Within DFT-LDA, NiCo₂ in #164 (at the lattice parameters of Co₂Pt) is found to have a density of electronic states g(E) within roughly 0.2 eV on either side of the Fermi level of 1.214 states/eV per atom, a mean magnitude of the group velocity on the Fermi surface of 2.765 10⁵ m/s, a spin polarization near the Fermi level of -71.85 % and a largest single-site spin moment (m_max) of 1.735 μ_B. RhNi₅MnTa in #47 (-1.6% uniaxial deformation along [010]) was studied in MS1, where its total magnetic moment per atom equals 0.70 μB per atom. VAg₃S₃Te in #160 was studied in DD-RSH-CAM, where its computed bandgap energy equals 2.03 eV. Within GGA-PBEsol, RhLi₂Cs₂O₄ in #71 (biaxial ε∥ = +2%, (001) plane) is found to have a volume of 16.1 A^3/atom. Within GGA-PBEsol, HfLi₂Cs₂S₄ in #21 is found to have a CBM effective mass of 0.89 m₀. Mn₂WVTa₄ in #123 (biaxial ε∥ = +3%, (001) plane) was studied in GGA-PBEsol, where its volume equals 15.5 A^3/atom. Within HSE06+D3, C₁₈H₄Cl₄N₄S₄ in #2 (pressurized to 1 GPa) is found to have a computed bandgap energy of 1.86 eV. AuNaCaGeS₄ in #5 (biaxial ε∥ = -4.5%, (010) plane) was studied in GGA-PBEsol, where its mh* (harmonic average over directions) equals 0.777 m₀ and its ⟨σ∥⟩ (tension positive) equals -3.835 GPa. Sn₂PbCaO₆ in #123 was studied in r²SCAN, where its theoretical density equals 7.248 g/cm3, its mean distance to the closest neighbouring atom equals 2.185 Å, its unit-cell edge length a equals 4.051 Å, its unit-cell parameter c equals 8.106 Å and its shortest interatomic distance involving Pb equals 2.865 Å. Within GGA-PBEsol, InAlHgS₂Te₂ in #5 is found to have a softest optical mode frequency at q = 0 (negative if unstable) of 36.36 1/cm. Within PBEsol+DMFT, RhNi4 in I4/mmm is found to have a largest local d moment surviving at long times in the paramagnet of 0.332 μ_B, a largest instantaneous d-electron local moment of 1.268 μ_B and a QP mass enhancement of 2.054. Within r²SCAN, Zn₄CuIr₃ in #63 is found to have a density of electronic states g(E) within roughly 0.4 eV on either side of the Fermi level of 0.400 states/eV per atom and a ΔE vs. I4/mmm order of -11.48 meV per atom. Within r²SCAN, In₅N₂PAs₂ in #44 is found to have a density of electronic states g(E) within roughly 0.2 eV on either side of the Fermi level of 0.024 states/eV per atom. niobium arsenide in #109 (+1.12% shear, axes [001] and [110]) was studied in r²SCAN, where its mean distance to the closest neighbouring atom equals 2.619 Å, its shortest Nb–X distance (X in the first shell) equals 2.619 Å and its longest Nb bond length in the first coordination shell equals 2.632 Å. Pb₃MgS₄ in #166 was studied in PET-OMAD-S (machine-learned potential), where its enthalpy of formation equals -0.75 eV per atom. cadmium selenide in #166 (at the lattice parameters of CdTe) was studied in PET-OMat-S+D3(BJ) (machine-learned potential), where its bulk modulus K equals 7 GPa. As measured, unstrained CdSe (P63mc) has a bulk modulus of 53.2 GPa (ultrasonics). Within DD-RSH-CAM, cesium hexafluoroosmate(V) in #166 (+1% uniaxial deformation along [1-100]) is found to have a largest single-site spin moment (m_max) of 2.560 μ_B. Within r²SCAN, strontium metaborate in #66 is found to have a theoretical density of 3.810 g/cm3, a mean distance to the closest neighbouring atom of 1.637 Å, a unit-cell edge length a of 4.057 Å, a b lattice parameter of 8.601 Å, a unit-cell parameter c of 8.654 Å and an average of the 8 shortest interatomic distances from the Sr site of 2.609 Å. Within MACE-MPA-0 (machine-learned potential), Al₃InP₃As in #156 is found to have a bulk modulus K of 82 GPa. Cr4Zn2CAs in P-3m1 was studied in HISS, where its total magnetic moment per atom equals 1.97 μB per atom. Ge₃S₂Te₄ in #156 (pressurized to 3 GPa) was studied in rev-vdW-DF2, where its density of electronic states g(E) within roughly 0.2 eV on either side of the Fermi level equals 0.621 states/eV per atom. Within GGA-PBEsol, Nb2W3Mo4 in P-3m1 is found to have a softest optical mode frequency at q = 0 (negative if unstable) of 118.2 1/cm. Within GGA-PBEsol, CoGa2O6 in Pnnm (no spin) is found to have a density of electronic states g(E) within roughly 0.4 eV on either side of the Fermi level of 0.915 states/eV per atom and an energy relative to the ferromagnetically initialized state of 290.8 meV per Co atom. Within HSE06+D3, CO2 in P42/mnm (at 0.5 GPa) is found to have a CBM effective mass of 0.71 m₀.